{"compound": "indium gallium zinc oxide (ZnInGaO4)", "space_group": "R3m", "system": "substitutional Gd on the In site, ordered cell, neutral defect", "method": "DFT (PBEsol)", "remark": "its small supercell probably lowers the symmetry", "on-site spring constant k_min of gadolinium in the most compliant direction [eV/Å²]": 9.1, "middle eigenvalue of the on-site force-constant matrix of Gd [eV/Å²]": 17.4, "largest eigenvalue of the on-site force-constant matrix of Gd [eV/Å²]": 17.4}
{"compound": "a-In–Ga–Zn–O with cation ratio In:Ga:Zn = 2:1:3", "system": "O atom (bonded to 2 In and 1 Zn at 2.06 to 2.17 Å), defect-free, melt-quenched sample 7", "method": "HSE06 on r2SCAN geometries", "remark": "such values missed their lab check; a learned potential made the glass", "electric quadrupole coupling constant C_Q of the O-17 nucleus [MHz]": -2.32}
{"compound": "interstitial Cl in amorphous In2O3", "system": "Fermi level at the conduction band minimum, against ½Cl2", "method": "HSE06 (relaxed in HSE06)", "remark": "a learned potential made the glass; not checked against measurements", "std. dev. of formation energy over sites, q = -1 [eV]": 0.39}
{"compound": "the reaction MoCp2Cl2* → Mo(cyclo[CCHCHCHCH])CpCl2* + H* on Mo(110) precovered with 1.7 (Cp) per nm²", "system": "1.75 nm² cell", "method": "RPBE//rev-vdW-DF2", "remark": "an adsorbed state may be short-lived; the barrier may be too low, as DFT didn't follow the whole path", "reaction barrier measured from the adsorbed reactant [eV]": 0.54}
{"compound": "wurtzite ZnO", "space_group": "P63mc", "system": "Ag on Zn's site next to Si on Zn's site, charge +2, C1 symmetry, local vibrational mode: the highest of 4, mainly a stretch of O-Si", "method": "r2SCAN meta-GGA", "mode kinetic energy fraction on O at 1.63 Å from the defect's Si": 0.55, "proportion of the vibrational mode's kinetic energy localised on the silicon of the defect": 0.42, "polar angle θ of the displacement relative to c (defect Si) [deg]": 69}
{"compound": "ordered ZnSe0.25S0.75", "space_group": "P-43m", "system": "substitutional Cr on the Zn site, alloy with ordered site occupancies", "method": "r2SCAN meta-GGA", "chromium Bader net charge at a total defect charge of +2 [e]": 1.40, "chromium Bader net charge at a total defect charge of +1 [e]": 1.37, "chromium Bader net charge at a total defect charge of 0 [e]": 1.19, "chromium Bader net charge at a total defect charge of -1 [e]": 0.87}
{"compound": "rhombohedral yttrium oxyfluoride", "space_group": "R-3m", "system": "Au interstitial", "method": "G0W0 from r2SCAN + r2SCAN relaxation energies", "remark": "a lower state may be missing; spin-orbit coupling matters here, and is left out; less sure for a partly filled d or f shell; an unsure finite-size correction; the carriers may be the host's own; a charge may not be stable; the host's gap may be too narrow; not converged with the cell's size; not checked against measurements", "(4+/3+) level relative to the valence band maximum [eV]": 0.30}
{"compound": "borophosphosilicate glass with three B and two P to 14 Si (modelled as Si28B6P4O75)", "system": "reaction B-O + HBr → B-Br + H-O of one molecule with one B-O bond, at one 1.37 Å bond picked for a low transition state, with the attacked B bonded to 3 O, and the leaving O to 1 B and 1 Si at an angle of 118° to the bond, before the molecule comes", "method": "r2SCAN+rVV10", "remark": "the glass is a bond-switching model", "Bader atomic charge Q of the attacked boron centre [e]": 2.41, "Bader charge on the leaving O atom [e]": -1.61}
{"compound": "wurtzite aluminum nitride", "system": "H interstitial complexed with substitutional Hf on the Al site, charge -1, C1 symmetry, local vibrational mode: the highest of 3, mainly a stretch of Hf-H", "method": "PBEsol at r2SCAN's lattice", "harmonic wavenumber [1/cm]": 1783}
{"compound": "hydroxylated α-cristobalite SiO2(101) (single silanols, 4.9 OH/nm²)", "system": "band of the bend of OH bonded to Si (mixed with the Si-O stretch of OH bonded to Si; motion of the slab's own bonds; one mode per cell) at the reacting site before the step O-H* + InMe3 → O-InMe2* + CH4, 1.6 nm² supercell", "method": "rev-vdW-DF2", "remark": "such values missed their lab check in r2SCAN+rVV10", "harmonic wavenumber [1/cm]": 976}
{"compound": "wurtzite gallium(III) nitride", "system": "substitutional Li on the Ga site, charge state 0, 2 unpaired spins", "method": "HSE06 hybrid DFT", "remark": "from a small supercell, whose images affect the defect strongly; rough, as its distortion may be an artifact of one k-point", "d(Li–N) to the closest N atom [angstrom]": 1.92, "radial force constant of the shortest Li–N pair [eV/Å²]": 3.8, "d(Li–N) for the 2nd closest N atom [angstrom]": 1.94, "bond-stretching force constant between lithium and its 2nd closest nitrogen atom [eV/Å²]": 3.0, "Li–N distance (3rd nearest N atom) [angstrom]": 2.21, "Li–N bond-stretching force constant k (3rd closest N atom) [eV/Å²]": 0.3}
{"compound": "reaction of OH⁻ with SiF3-CH2F in water that breaks the Si-C bond (cluster model of an as-made or post-plasma low-k film)", "system": "extra explicit waters: 3, etchant: 1 M, mechanism: associative", "method": "r2SCAN-D4/SMD//B3LYP-D4", "remark": "this method missed its lab check; no saddle was found, so a constrained structure stands in for it", "ΔG_TS1 referenced to the separate reactants (Si–O bond making and H transfer, T = 25 °C) [kJ mol⁻¹]": 30.3}